With RPBE//rev-vdW-DF2, we obtain for the reaction HCOOH* + O* → HCOO* + OH* on Mo(110) precovered with 10.7 O per nm² (A = 1.12 nm²) (remark: not checked against measurements; the layer rearranges into a lower form than its reference; the layer has a lower arrangement that the search missed) an energy of reaction with all species adsorbed separately of -0.44 eV.
With ωB97X-D3(BJ), we obtain for gaseous HOCH2CH2OH (name: ethylene glycol) a shortest C–O bond length of 1.415 angstrom, a largest carbon–oxygen bond length of 1.427 angstrom, an internuclear distance of the O–H bond of 0.964 angstrom, a shortest C–H bond length of 1.093 angstrom, a largest carbon–hydrogen bond length of 1.099 angstrom and a distance between the C atoms of 1.514 angstrom.
With DFT (PBEsol), we obtain for the band of the O-H stretch of OH bonded to Si (one mode per cell) at the reacting site before the step O-H* + SiMe3(NMe2) → O-SiMe3* + HNMe2 on fully passivated Si(100)-2×1 with one OH on each dimer atom along one side of the row and one H on each along the other (simulation cell of 1.2 nm²) (remark: not checked against measurements; rough, from few k-points) an integrated IR absorption intensity per cell, summed over both in-plane polarisations of 68 km/mol.
Calculations on the reaction Si2* → 2 Si* on Si-terminated Mo3Si(110) with r2SCAN+rVV10//rev-vdW-DF2 (remark: the same calculation in rev-vdW-DF2 missed its lab check) yield an intrinsic activation energy of the surface step, from the adsorbed reactant of 0.52 eV.
Calculations on Ga0.75Sc0.25N in the rock-salt (B1) structure with O replacing 6.25% of the anions and 2.08% of the cation sites left vacant for charge compensation (zero external stress, random alloy modelled by one Ga35Sc12N45O3 SQS) with r2SCAN+rVV10 (remark: this method missed its lab check) yield an energy difference from the wurtzite phase, E − E_wurtzite of 423.4 meV per formula unit.
Calculations on gaseous RhCl2(NH2) (name: amidodichlororhodium) with ωB97X-D3(BJ) (remark: a ground state's spin is unsure) yield a net atomic charge of rhodium in the Hirshfeld scheme of 0.36 e, a q_Hirshfeld per Cl atom of -0.22 e and a q_Hirshfeld(NH2 ligand) of 0.08 e.
With scalar-relativistic Hartree-Fock, we obtain for an isolated system of one neutral iridium atom and one neutral gold atom (head-on impact, CM-frame energies, lowest electronic state obtained) (remark: not checked against measurements) a closest-approach distance at 300 eV of 1.023 angstrom, a closest-approach distance at 1000 eV of 0.784 angstrom and a closest-approach distance at 3000 eV of 0.592 angstrom.
With PBEsol (partly with r2SCAN force constants) + T-matrix and Boltzmann transport, we obtain for the point defect Al_i in zincblende boron nitride (q = +3, without phonon-carrier scattering) (remark: the same calculation in r2SCAN missed its lab check on dopants that give free carriers; the defect's scattering is probably a little low) a lattice thermal conductivity at 300 K for a defect concentration of 1 × 10¹⁷ cm⁻³ of 864 W/mK, a κ_lat(300 K) at a defect concentration of 1×10¹⁸ cm⁻³ of 829 W/mK, a lattice thermal conductivity (LTC) with 1 × 10^19 defects/cm^3 at T = 300 K of 631 W/mK, a phononic thermal conductivity at 300 K with 1 × 10²⁰ defects per cubic centimeter of 293 W/mK and a lattice thermal conductivity at 300 K for a defect concentration of 1 × 10²¹ cm⁻³ of 105 W/mK.
With DLPNO-CCSD(T)/CBS//B3LYP-D4 plus ωB97M-V/SMD solvation with no outer waters, we obtain for C7H5N2⁻ binding to [Cu(H2O)4]⁺ in water to give [Cu(C7H6N2)(OH)] with release of 3 H2O (ligand, in any protonation state: benzimidazole) (remark: the same calculation in ωB97M-V/SMD missed its lab check; the method's mean absolute error on like measurements is 9.5 log units) a log K for binding at 25 °C of 20.7.
Calculations on Sn(NMe2)4 adsorbed on fluorinated β-Ga2O3(010), with 2.9 terminal F and 8.7 bridging F per nm² (undissociated, 0.73 molecules/nm²) with r2SCAN+rVV10 (remark: the surface is metastable, as it has a lower form) yield a Q_Bader(adsorbate), net of 0.46 e and an adsorbate-induced shift of the vacuum level of -1.51 eV.
Calculations on wurtzite-structure AlN with 16.7% of its cation sites occupied by Sc (zero external stress, random alloy modelled by one Al40Sc8N48 SQS) with r2SCAN meta-GGA yield a lattice constant a of 3.184 angstrom and a c-axis lattice parameter of 5.007 angstrom.
Calculations on an isolated system of one neutral boron atom and one neutral potassium atom (head-on impact, CM-frame energies, lowest electronic state obtained) with scalar-relativistic Hartree-Fock (remark: not checked against measurements) yield a closest-approach distance at 1000 eV of 0.3001 angstrom and a closest-approach distance at 3000 eV of 0.172 angstrom.
With r2SCAN+rVV10, we obtain for (cyclopentadienyl)trimethoxohafnium adsorbed on a full inhibitor layer of aniline (bound by aniline → C6H6N* + ½ H2; 1.9 per nm²) on bare Ru(0001) (1.57 nm² cell) (remark: not checked against measurements) an energy of molecular adsorption, with negative values meaning bound of -1.18 eV.
With rev-vdW-DF2 on r2SCAN+rVV10 geometries, we obtain for the reaction C=C + H2O → C(OH)-CH of one molecule with one C=C bond in hydrogenated amorphous carbon (a-C:H) with 36% H (modelled as C96H54) (at one 1.34 Å bond picked as typical, with the attacked C bonded to 1 H and 2 C, and the double bond's other C to 1 H and 2 C at angles of 119° and 121° to the bond) (remark: barely checked against measurements; the glass is a bond-switching model; probably about 0.2 eV too low, to judge by coupled cluster on molecules) an energy of the activated complex relative to the free gas and the bare glass of 2.53 eV and a transition-state energy above the molecule's lowest state beside the bond of 2.34 eV.
Calculations on the gas-phase dissociative ionization e⁻ + RhCp(NH3) → Rh(NH3) + Cp⁺ + 2 e⁻ with r2SCAN-D4//ωB97X-D3(BJ) (remark: not checked against measurements) yield an E_th (thermochemical, 0 K) of 11.71 eV.
With PBEsol ΔSCF on r2SCAN+rVV10 geometries, we obtain for an O atom (in C8H14HfNO; bonded to C and Hf; accepting an H bond from O) of the adsorbed product of the step O-Hf(C5H5)(NMe2)2* + MeOH → O-Hf(C5H5)(NMe2)(OMe)* + HNMe2 (earlier: HfCp(NMe2)3 binds at O-H and loses NMe2 as HNMe2) on α-cristobalite SiO2(101) slab with single (Q3) silanols at a coverage of 4.9 nm⁻² (coverage 0.61 × 10¹⁴ cm⁻²) (remark: its lab check passed, but had no case like this; the product may have lower forms) a binding energy E_b of the oxygen 1s level with respect to the vacuum level of the surface without adsorbates (calibrated to one measured line) of 537.41 eV and an O 1s binding energy shift relative to the substrate peak of -0.53 eV.
Calculations on the transition state in the aqueous cleavage of the Ga-P bond of Ga(OH)2(H2O)-PH2 (a cluster model of GaP) by OH⁻ (no further explicit waters, etchant at 1 mol/L, hydrolysis; at this point: Ga-O forms, Ga-P breaks and H transfer) with ωB97M-V/SMD//B3LYP-D4 yield a Ga-P WBO (bond to leaving group) of 0.28, a central Ga atomic charge (IAO) of 1.26 e, an IAO charge on the leaving P of -0.62 e and a WBI of the forming Ga–O bond of 0.34.
Calculations on rutile TiO2–SiO2 with (001) superlattice ordering ((m, n) = (2, 2) cation layers, stress σ = 0, SG P-421m, ideal rutile basis, a ≤ b) with DFT-LDA (remark: the same calculation in PBEsol on the r2SCAN+rVV10 structure missed its lab check) yield an ε_∞,aa of 5.66, an electronic dielectric constant ε_∞ along b of 5.66 and an electronic (ion-clamped) permittivity along c of 6.29.
With r2SCAN with HSE06 band edges, we obtain for the point defect Ag_i in periclase (magnesium oxide) (remark: a lower state may be missing; an unsure finite-size correction) a zero-phonon transition energy for electron capture by the q = +2 defect of 5.38 eV, a reorganisation energy λ for electron capture by a centre of charge +2 of 1.13 eV, an average phonon energy for electron capture in charge state +2 of 69 meV, a classical barrier for nonradiative electron capture in the +2 charge state of 3.98 eV and an emission FWHM at 300 K for electron capture in charge state +2 of 0.71 eV.
With r2SCAN meta-GGA, we obtain for Si (Fd-3m) with Sb on 0.463% of the Si sites (2.3×10²⁰ cm⁻³) (periodic array of neutral dopants, at the undoped r2SCAN lattice, no spin-orbit coupling) (remark: the same calculation in HSE06 missed its lab check) a theoretical bandgap shift of the undoped host with the same number of added electrons and a uniform compensating background of -0.002 eV, a Drude effective mass of the pure host with as many conduction electrons on a homogeneous positive background of 0.308 mₑ and an unscreened Drude plasma energy with the dopants replaced by jellium at the same free-electron density of 1.01 eV.
With HSE06 ΔSCF on r2SCAN geometries, we obtain for an In atom (with a share of the trapped electrons; neighbours O at 2.13, 2.17, 2.21 and 2.27 Å; nearest metal In at 2.76 Å; 2.05 Å from the defect) at an O vacancy (charge 0; the missing O was bonded to 4 In; nearest metals In at 2.0 Å, In at 2.1 Å, In at 2.5 Å, In at 2.5 Å and Ga at 3.5 Å) in low-density amorphous InGaZnO4 (5.53 g/cm³) (remark: not checked against measurements; a learned potential made the glass) an In 3d core-level binding energy shift relative to the In average in the defect-free film of -0.07 eV.
Calculations on titanium nitride (TiN) (Fm-3m, #225) (under [100] uniaxial compressive stress) with r2SCAN meta-GGA yield a stored elastic energy at 12% strain in compression of 400.7 meV/atom.
Calculations on bis(cyclopentadienyl)ruthenium adsorbed on OH-covered wurtzite CoO(0001) (5.7 bridging OH/nm²) as a model for the native oxide on Co (supercell area of 1.40 nm²) with transition-state theory on rev-vdW-DF2//r2SCAN+rVV10 (remark: not checked against measurements; this method nearly closes the oxide's gap) yield an Arrhenius activation energy E_a,des for desorption of the intact molecule, T = 250 °C of 0.46 eV, a log10 of the molecular desorption rate constant in s⁻¹ at 150 °C of 10.8, a log10 of the molecular desorption rate constant in s⁻¹ at 250 °C of 11.9, a log10 of the molecular desorption rate constant in s⁻¹ at 350 °C of 12.6 and a log10 of the molecular desorption rate constant in s⁻¹ at 450 °C of 13.0.
Calculations on the Σ5 (310)[001] symmetric tilt coincidence-site-lattice boundary in CsCl-type NiAl with Ru occupying the Al site (one impurity atom per 0.78 nm²) with RPBE (remark: not checked against measurements) yield a change in Griffith work of interfacial separation per solute atom (Rice-Wang, negative if embrittling), solute at the energetically preferred site on either fracture surface of 0.25 eV.
Calculations on an O atom (neighbours Ga at 1.84 Å (which has 4 O), Ga at 1.86 Å (4 O), In at 2.12 Å (6 O)) in amorphous In-Ga-Zn oxide (In:Ga:Zn = 4:2:3) (defect-free, quenched sample 5) with r2SCAN ΔSCF (remark: not checked against measurements; a learned potential made the glass) yield an O 1s core-level binding energy shift relative to the O average in the defect-free film of 0.25 eV.
With r2SCAN meta-GGA, we obtain for an O atom (bonded to 4 Zn; 3.62 Å from the defect) at an O vacancy holding two H (charge +2; as one H on metal and a hydroxyl; the missing O was bonded to 2 Ga and 1 Zn; nearest metals Ga at 1.4 Å, Zn at 1.9 Å, Ga at 2.3 Å, Zn at 3.6 Å and Zn at 3.6 Å) in amorphous GaZnO_x (Ga/Zn = 1/5) (remark: not checked against measurements; a learned potential made the glass; includes a lasting rearrangement of the glass; without the cell's charged background, about 0.2 eV higher per unit of positive charge; with the core hole its sign may differ) a ΔE_B(O 1s, initial state) with respect to the pristine-film O average of 0.32 eV and an initial-state O 1s core-level binding energy shift relative to the same atom in the defect-free structure of 0.26 eV.
With transition-state theory on r2SCAN+rVV10 (no better than guessing on published processes), we obtain for the initial uptake of bis(ethylcyclopentadienyl)ruthenium after the inhibitor aniline (100 Pa; a layer with a one-molecule gap in each cell wherever it stays) on Co(0001) (bare) versus SiOCH, represented by methylated amorphous SiO2 with 2.8 Si–CH3 and 1.4 OH per nm² (under 10 Pa of precursor) (remark: this method missed its lab check on sticking probabilities; first steps on ideal surfaces, not a film's selectivity; one patch of a glass that a learned potential made; the limits are for a further step that takes 1 s or no time; the slab may have a lower form; this approach missed its lab check on selectivity; uptake on Co(0001) may be too high; uptake on SiOCH is rough) a lower bound on the orders of magnitude by which uptake is faster on Co(0001) than on SiOCH at 150 °C of 18.8 and an upper end of the range of log10(rate on Co(0001) / rate on SiOCH) for uptake at 150 °C of 22.8.
With r2SCAN-D4/SMD//B3LYP-D4 with no outer waters, we obtain for the aqueous conversion of [Cu(CHO2)(H2O)5]⁺ (octahedral, doublet, ligand bound by 1 carboxyl O) to [Cu(CHO2)(H2O)4]⁺ (square pyramidal, doublet, ligand bound by 1 carboxyl O) (balanced by liquid water; ligand, in any protonation state: formate) (remark: not checked against measurements) a standard Gibbs free energy change at 25 °C of -0.7 kJ mol⁻¹.
Calculations on Mg_Si–O_N in beta-silicon nitride (P63/m, #176) (charge +1, spin 1, on the N site with 3 Si at a mean 1.74 Å, about C1 symmetry, nucleus: Mg with 3 N at 1.90 to 2.01 Å and 1 O at 1.94 Å, part of the defect, 1.97 Å from the atom with the most spin) with DD-PBE0 on HSE06 geometries (remark: the isotropic part lacks core polarization) yield a ²⁵Mg Fermi contact term a_iso of 3.26 MHz and an anisotropic ²⁵Mg hyperfine coupling constant b (A∥ = a + 2b) of -0.08 MHz.
Calculations on an isolated pair of neutral P and Ag atoms (lowest electronic state found, relative to the separate atoms) with scalar-relativistic CCSD(T) (remark: not checked against measurements) yield a potential energy of interaction with the atoms 0.25 Å apart of 7623.6 eV, a potential energy of interaction with the atoms 0.3 Å apart of 5058.6 eV, a potential energy of interaction with the atoms 0.35 Å apart of 3520.3 eV, a potential energy of interaction with the atoms 0.4 Å apart of 2469.3 eV, a potential energy of interaction with the atoms 0.45 Å apart of 1767.7 eV and a potential energy of interaction with the atoms 0.5 Å apart of 1299.0 eV.
With rev-vdW-DF2 on r2SCAN+rVV10 geometries, we obtain for one cesium atom on an unsupported 1H-phase MoS2 monolayer with one sulfur vacancy on the upper side (remark: the same calculation in r2SCAN+rVV10 missed its lab check) a binding energy at the most stable site, relative to the free atom (positive = bound) of 2.88 eV, a saddle-point energy for permeation relative to the free atom of 8.65 eV, an energy of the lowest-energy site referenced to the adatom on the pristine sheet of -1.04 eV and a saddle-point energy for permeation through the sheet, relative to an adatom on the pristine sheet of 10.49 eV.
With r2SCAN-D4//ωB97X-D3(BJ), we obtain for the SbH2 + I⁺ + 2e⁻ channel in the electron ionization of gas-phase SbH2I (remark: not checked against measurements) an E_th (thermochemical, 0 K) of 12.47 eV.